ωB97M-V//ωB97X-D3(BJ) predicts that Si(NCO)⁻ formation by electron attachment to gas-phase SiH(NCO) with loss of a neutral hydrogen atom (remark: not checked against measurements) has a thermochemical threshold E_th(0 K) of 1.98 eV. ωB97M-V//ωB97X-D3(BJ) gives the gas-phase dissociative electron attachment e⁻ + BMeI2 → BI2 + CH3⁻ (remark: not checked against measurements) a thermochemical threshold E_th(0 K) of 4.43 eV. CCSD(T)//ωB97X-D3(BJ) predicts that dissociative ionization of gas-phase OsO2Cl2 by electron impact to give OsOCl2⁺ + O + 2e⁻ (remark: not checked against measurements; some of this molecule's thresholds have a large triples correction) has a thermochemical threshold E_th(0 K) of 13.93 eV. B2GP-PLYP-D3(BJ)//ωB97X-D3(BJ) predicts that the gas-phase dissociative ionization e⁻ + MoO2Cl(NEt2) → MoO2Cl + NEt2⁺ (rearranged) + 2 e⁻ (remark: not checked against measurements) has a thermochemical threshold E_th(0 K) of 9.01 eV. ωB97M-V//ωB97X-D3(BJ) gives the ionizing electron–SeH(SiH3) collision producing SeH + SiH3⁺ + 2e in the gas phase (remark: not checked against measurements) a thermochemical threshold E_th(0 K) of 11.18 eV. PBE0-D3(BJ)//ωB97X-D3(BJ) gives the gas-phase dissociative electron attachment e⁻ + SiF2(NEtMe) → SiF2⁻ + NEtMe (remark: not checked against measurements) a thermochemical threshold E_th(0 K) of 1.64 eV. PBE0-D3(BJ)//ωB97X-D3(BJ) gives the gas-phase dissociative electron attachment e⁻ + TaCl2(OMe) → TaCl(OMe)⁻ + Cl (remark: not checked against measurements; a ground state's spin is unsure) a thermochemical threshold E_th(0 K) of 3.92 eV. CCSD(T)//ωB97X-D3(BJ) predicts that the dissociative (e,2e) reaction of gas-phase NbOCl2 leading to neutral NbCl2 and the O⁺ ion (remark: not checked against measurements; a large triples correction) has a thermochemical threshold E_th(0 K) of 20.96 eV.